Relaxed structures from a DFT study of the ligand transfer F* + Si(CH3)4 → CH3* + SiF(CH3)3, which hands CH3 to a top Al atom (originally bonded to 6 F) on α-AlF3(01-12) at its sixfold site

They can include metastable forms and reference structures, such as a clean host or a free molecule. Learned potentials proposed many of the starting structures, and made any amorphous part.

A slab (Al48C4F144H12Si), relaxed in r2SCAN+rVV10 with the first 56 atoms held:
209
Lattice="13.872 0 0 0.5614 13.8607 0 0 0 27.5" pbc="T T F"
F 6.68 0.451 6
F 13.616 0.451 6.001
F 3.353 3.916 6
F 10.285 3.914 6.001
F 6.958 7.379 6.001
F 13.898 7.383 6
F 3.633 10.847 6
F 10.57 10.849 6
F 1.965 0.369 7.363
F 8.901 0.369 7.363
F 3.991 1.794 7.396
F 10.927 1.794 7.397
F 5.574 3.834 7.363
F 12.509 3.834 7.362
F 0.663 5.26 7.395
F 7.6 5.259 7.396
F 2.246 7.3 7.363
F 9.181 7.299 7.362
F 4.272 8.725 7.396
F 11.207 8.725 7.395
F 5.854 10.765 7.363
F 12.791 10.765 7.363
F 0.944 12.19 7.396
F 7.88 12.19 7.396
Al 0.153 0.141 7.579
Al 7.089 0.141 7.579
Al 3.762 3.606 7.579
Al 10.697 3.606 7.58
Al 0.434 7.072 7.579
Al 7.37 7.071 7.579
Al 4.042 10.536 7.579
Al 10.978 10.537 7.579
Al 3.605 0.18 7.966
Al 10.541 0.18 7.967
Al 0.277 3.646 7.966
Al 7.214 3.645 7.967
Al 3.886 7.111 7.966
Al 10.822 7.111 7.965
Al 0.559 10.576 7.966
Al 7.494 10.576 7.966
F 6.93 1.913 8.076
F 13.866 1.913 8.076
F 2.002 3.298 8.083
F 8.938 3.297 8.086
F 3.603 5.378 8.076
F 10.539 5.378 8.075
F 5.611 6.763 8.085
F 12.546 6.763 8.082
F 7.211 8.843 8.075
F 14.147 8.843 8.077
F 2.283 10.227 8.084
F 9.219 10.228 8.083
F 3.883 12.308 8.076
F 10.819 12.308 8.077
F 5.891 13.693 8.084
F 12.827 13.693 8.084
F 4.139 3.34 9.423
F 11.08 3.339 9.419
F 0.813 6.804 9.423
F 7.749 6.799 9.419
F 4.421 10.267 9.421
F 11.358 10.266 9.422
F 1.098 13.732 9.416
F 8.01 13.754 9.461
F 3.311 0.613 9.615
F 10.236 0.599 9.619
F 6.899 4.051 9.62
F 13.836 4.075 9.614
F 3.57 7.537 9.614
F 10.508 7.539 9.613
F 7.18 10.995 9.614
F 14.117 10.999 9.615
F 5.467 0.602 10.941
F 12.398 0.598 10.868
F 0.669 2.021 10.871
F 7.602 2.009 10.947
F 2.128 4.067 10.876
F 9.063 4.059 10.869
F 4.273 5.484 10.876
F 11.213 5.484 10.868
F 5.736 7.528 10.875
F 12.675 7.529 10.875
F 0.95 8.946 10.881
F 7.883 8.938 10.871
F 2.412 10.992 10.875
F 9.347 10.983 10.878
F 4.559 12.411 10.873
F 11.506 12.405 10.878
Al 0.273 0.278 11.127
Al 3.88 3.744 11.138
Al 10.815 3.741 11.132
Al 0.554 7.207 11.138
Al 7.49 7.202 11.133
Al 4.164 10.673 11.135
Al 11.101 10.673 11.138
Al 7.218 0.267 11.223
Al 3.747 0.282 11.347
Al 0.415 3.747 11.348
Al 4.023 7.212 11.347
Al 10.961 7.21 11.345
Al 0.698 10.676 11.348
Al 7.633 10.666 11.346
Al 10.688 0.275 11.365
Al 7.351 3.741 11.358
F 3.488 2.048 11.616
F 10.435 2.045 11.611
F 5.593 3.431 11.622
F 12.534 3.427 11.612
F 7.101 5.509 11.605
F 14.039 5.51 11.616
F 2.27 6.888 11.612
F 9.208 6.884 11.609
F 3.772 8.975 11.614
F 10.715 8.973 11.615
F 5.876 10.342 11.609
F 12.818 10.348 11.614
F 7.382 12.414 11.629
F 14.324 12.438 11.612
F 2.552 13.817 11.593
F 9.507 13.794 11.617
F 13.845 0.751 12.855
F 3.569 4.224 12.873
F 10.505 4.238 12.858
F 7.18 7.658 12.872
F 14.117 7.67 12.878
F 3.856 11.142 12.873
F 10.79 11.139 12.875
F 6.968 0.666 12.982
F 0.808 3.48 13.07
F 7.745 3.514 13.077
F 4.41 6.937 13.067
F 11.358 6.942 13.065
F 8.014 10.349 13.061
F 1.096 10.395 13.066
F 4.673 13.853 13.06
F 11.653 13.854 13.073
F 11.229 2.167 14.318
F 9.095 0.625 14.423
F 2.122 0.651 14.374
F 4.267 2.158 14.383
F 12.672 4.122 14.424
F 0.94 5.612 14.441
F 2.396 7.571 14.419
F 9.338 7.567 14.399
F 4.541 9.074 14.398
F 11.498 9.078 14.416
F 12.955 11.035 14.402
F 1.264 12.53 14.388
F 8.149 12.472 14.373
Al 0.39 0.408 14.493
Al 3.983 3.89 14.516
Al 10.928 3.887 14.494
F 5.723 4.129 14.452
F 7.884 5.608 14.457
Al 7.594 7.339 14.518
Al 0.653 7.35 14.526
Al 4.258 10.814 14.519
Al 11.209 10.82 14.519
F 6.002 11.017 14.45
Al 7.359 0.355 14.723
Al 3.876 0.406 14.871
Al 0.557 3.855 14.913
Al 7.496 3.85 14.911
Al 4.161 7.333 14.904
Al 11.099 7.333 14.902
Al 0.842 10.799 14.898
Al 7.785 10.772 14.884
Al 10.838 0.43 14.957
F 12.659 0.045 15.059
F 5.629 0.076 15.074
F 0.248 2.052 15.117
F 7.161 2.09 15.094
F 2.359 3.557 15.099
F 9.311 3.551 15.094
F 3.841 5.536 15.131
F 10.793 5.531 15.118
F 5.96 7.02 15.089
F 12.899 7.028 15.104
F 0.528 8.997 15.133
F 7.467 8.975 15.133
F 2.638 10.475 15.103
F 9.585 10.465 15.092
F 4.115 12.459 15.133
F 11.084 12.445 15.169
F 3.54 0.859 16.447
F 7.707 0.029 16.525
F 0.267 4.241 16.507
F 7.239 4.234 16.518
F 10.796 7.744 16.487
F 3.882 7.759 16.489
F 7.514 11.137 16.496
F 0.549 11.23 16.48
C 10.728 1.043 16.808
H 9.823 1.614 17.028
H 11.576 1.7 17.04
H 10.785 0.233 17.539
H 4.891 0.08 17.913
H 6.017 12.253 17.903
H 7.16 2.387 18.134
Si 7.905 13.781 18.215
H 9.01 11.6 18.324
C 6.157 13.235 18.353
C 7.601 1.65 18.809
H 10.142 12.887 18.807
H 8.655 1.897 18.935
C 9.11 12.544 18.86
H 5.92 13.153 19.419
H 7.112 1.764 19.78
H 8.88 12.354 19.912

A slab (Al48CF143H3), relaxed in r2SCAN+rVV10 with the first 56 atoms held:
195
Lattice="13.872 0 0 0.5614 13.8607 0 0 0 27.5" pbc="T T F"
F 6.68 0.451 6
F 13.616 0.451 6.001
F 3.353 3.916 6
F 10.285 3.914 6.001
F 6.958 7.379 6.001
F 13.898 7.383 6
F 3.633 10.847 6
F 10.57 10.849 6
F 1.965 0.369 7.363
F 8.901 0.369 7.363
F 3.991 1.794 7.396
F 10.927 1.794 7.397
F 5.574 3.834 7.363
F 12.509 3.834 7.362
F 0.663 5.26 7.395
F 7.6 5.259 7.396
F 2.246 7.3 7.363
F 9.181 7.299 7.362
F 4.272 8.725 7.396
F 11.207 8.725 7.395
F 5.854 10.765 7.363
F 12.791 10.765 7.363
F 0.944 12.19 7.396
F 7.88 12.19 7.396
Al 0.153 0.141 7.579
Al 7.089 0.141 7.579
Al 3.762 3.606 7.579
Al 10.697 3.606 7.58
Al 0.434 7.072 7.579
Al 7.37 7.071 7.579
Al 4.042 10.536 7.579
Al 10.978 10.537 7.579
Al 3.605 0.18 7.966
Al 10.541 0.18 7.967
Al 0.277 3.646 7.966
Al 7.214 3.645 7.967
Al 3.886 7.111 7.966
Al 10.822 7.111 7.965
Al 0.559 10.576 7.966
Al 7.494 10.576 7.966
F 6.93 1.913 8.076
F 13.866 1.913 8.076
F 2.002 3.298 8.083
F 8.938 3.297 8.086
F 3.603 5.378 8.076
F 10.539 5.378 8.075
F 5.611 6.763 8.085
F 12.546 6.763 8.082
F 7.211 8.843 8.075
F 14.147 8.843 8.077
F 2.283 10.227 8.084
F 9.219 10.228 8.083
F 3.883 12.308 8.076
F 10.819 12.308 8.077
F 5.891 13.693 8.084
F 12.827 13.693 8.084
F 4.14 3.339 9.424
F 11.077 3.34 9.422
F 0.812 6.803 9.423
F 7.748 6.804 9.424
F 4.421 10.269 9.424
F 11.357 10.27 9.424
F 1.092 13.734 9.423
F 8.029 13.734 9.422
F 3.295 0.603 9.616
F 10.238 0.594 9.623
F 6.899 4.07 9.615
F 13.839 4.069 9.615
F 3.575 7.533 9.616
F 10.511 7.534 9.615
F 7.182 10.998 9.615
F 14.12 10.998 9.616
F 5.459 0.596 10.877
F 12.395 0.595 10.89
F 0.669 2.015 10.88
F 7.604 2.016 10.88
F 2.131 4.062 10.879
F 9.065 4.063 10.875
F 4.277 5.479 10.883
F 11.214 5.481 10.878
F 5.739 7.526 10.881
F 12.676 7.526 10.879
F 0.95 8.943 10.881
F 7.885 8.944 10.881
F 2.413 10.99 10.878
F 9.347 10.991 10.878
F 4.559 12.41 10.884
F 11.496 12.41 10.894
Al 0.274 0.274 11.14
Al 7.212 0.275 11.139
Al 3.883 3.74 11.141
Al 10.818 3.74 11.137
Al 0.555 7.205 11.14
Al 7.491 7.206 11.141
Al 4.164 10.67 11.141
Al 11.1 10.672 11.141
Al 7.353 3.744 11.35
Al 3.746 0.278 11.352
Al 10.684 0.278 11.379
Al 0.417 3.743 11.35
Al 4.026 7.208 11.352
Al 10.962 7.209 11.351
Al 0.699 10.672 11.351
Al 7.634 10.674 11.35
F 3.496 2.041 11.615
F 10.429 2.046 11.615
F 5.6 3.42 11.612
F 12.536 3.421 11.611
F 7.104 5.508 11.615
F 14.041 5.506 11.615
F 2.272 6.884 11.611
F 9.208 6.885 11.611
F 3.776 8.971 11.616
F 10.713 8.971 11.613
F 5.88 10.349 11.611
F 12.818 10.347 11.611
F 7.383 12.437 11.613
F 14.324 12.434 11.615
F 2.555 13.815 11.61
F 9.485 13.817 11.615
F 6.9 0.744 12.874
F 13.85 0.741 12.874
F 3.577 4.203 12.879
F 10.508 4.215 12.87
F 7.185 7.669 12.879
F 14.121 7.667 12.879
F 3.859 11.134 12.879
F 10.79 11.129 12.876
F 4.137 0.007 13.072
F 11.059 0.016 13.096
F 0.813 3.473 13.069
F 7.741 3.474 13.07
F 4.416 6.933 13.07
F 11.351 6.935 13.07
F 1.096 10.391 13.066
F 8.018 10.393 13.068
F 2.126 0.631 14.425
F 4.268 2.141 14.417
F 11.211 2.154 14.415
F 5.727 4.097 14.428
F 12.67 4.109 14.403
F 0.942 5.605 14.426
F 7.871 5.606 14.42
F 2.401 7.56 14.414
F 9.337 7.558 14.421
F 4.546 9.068 14.408
F 11.489 9.066 14.413
F 6.009 11.017 14.434
F 12.952 11.018 14.4
F 1.241 12.528 14.391
F 8.146 12.529 14.39
Al 0.385 0.404 14.52
Al 7.31 0.407 14.519
F 9.048 0.618 14.452
Al 3.984 3.877 14.529
Al 10.926 3.883 14.514
Al 0.659 7.343 14.528
Al 7.593 7.345 14.529
Al 4.266 10.806 14.528
Al 11.207 10.804 14.522
Al 3.887 0.393 14.917
Al 0.554 3.856 14.911
Al 7.493 3.858 14.912
Al 4.164 7.325 14.912
Al 11.102 7.325 14.914
Al 0.84 10.791 14.904
Al 7.779 10.789 14.911
Al 10.821 0.409 15.018
F 5.686 0.085 15.1
F 12.647 0.064 15.1
F 0.25 2.055 15.12
F 7.182 2.058 15.124
F 2.356 3.555 15.102
F 9.296 3.558 15.09
F 3.858 5.524 15.131
F 10.798 5.524 15.131
F 5.964 7.022 15.099
F 12.903 7.02 15.099
F 0.535 8.989 15.133
F 7.469 8.989 15.138
F 2.64 10.481 15.102
F 9.575 10.473 15.084
F 11.082 12.431 15.149
F 4.141 12.453 15.131
F 3.602 0.812 16.499
F 0.248 4.257 16.494
F 7.217 4.26 16.5
F 3.87 7.745 16.492
F 10.811 7.742 16.496
F 0.54 11.224 16.481
F 7.512 11.226 16.492
C 10.558 0.902 16.883
H 9.62 1.434 17.079
H 11.358 1.561 17.243
H 10.569 0.038 17.553
